First-principles data

* La-Y-Cd compound La2YCd3 (P-3m1, No. 164): SCAN (remark: doubtful: it includes the strain energy of another functional's geometry) E_mix (ref. LaCd and YCd, both Pm-3m) 18 meV per atom